DFT results

* Ti₄VMoC₃N₃ (P6₃mc, #186): r2SCAN meta-GGA E_form -1.3 eV atom⁻¹
* Ba₂MnTaO₆ (P4₂/mmc, #131): r2SCAN meta-GGA energy by which the lowest altermagnetic ordering is favored over its best non-AM competitor -78.3 meV per magnetic atom
* LiTcO4 (Cmcm): r2SCAN meta-GGA total magnetic moment per atom 0.0 μ_B/atom
* MoMn2As2 (Cm): r2SCAN+rVV10 mean atomic volume 16 Å3/atom
* Si(BF₄)₂F₂ (I4̄m2, #119): the RPA on the rivals' mixture (on r2SCAN's orbitals) ΔE_RPA relative to the competing phase mixture 120 meV atom⁻¹
* CaMnTiN₃ (Pnma, #62): r2SCAN meta-GGA E_form -1.3 eV atom⁻¹
* ZnNiTiO(PO₄)₂ (Pnma, #62): r2SCAN+U (remark: the magnetic order is undecided) maximum local magnetic moment 1.71 Bohr magnetons, magnetization 0.14 T, energy change from FM to the most stable non-FM ordering 0.0 meV per magnetic atom
* ScZr₃N₅ (Pbam, #55): r2SCAN meta-GGA calculated density 5.82 g cm⁻³, energy above the convex hull of competing phases 60 meV atom⁻¹, energy of cohesion 6.84 eV atom⁻¹
* Cu₂ZrO₅ (Cc, #9): r2SCAN meta-GGA E_form -1.7 eV atom⁻¹
* BaO (R3c): r2SCAN meta-GGA total magnetic moment per atom 0.0 μ_B/atom
* Mn₂GaSi (P4/mmm, #123): r2SCAN meta-GGA theoretical band gap E_g 0.0 eV
* cubic SrGeO₃: r2SCAN meta-GGA calculated density 6.26 g cm⁻³, energy of cohesion 5.25 eV atom⁻¹; vs experiment: SrGeO3 (triclinic, P-1): density = 4.47 g/cm³ (direct density measurement)
* ZrV₁₀O₁₆ (C222, #21): r2SCAN+U bulk modulus 155 GPa
* SnIrS₄ (Pm, #6): r2SCAN+rVV10 E_form -0.4 eV atom⁻¹
* TiCrC₂ (P6₃/mmc, #194), nonmagnetic calculation: r2SCAN meta-GGA calculated density 5.68 g cm⁻³, energy of cohesion 6.28 eV atom⁻¹, density of states at the Fermi energy 0.077 per eV per atom
* CoIr2S5 (P21/m): HSE06+D3 total magnetic moment per atom 0.0 μ_B/atom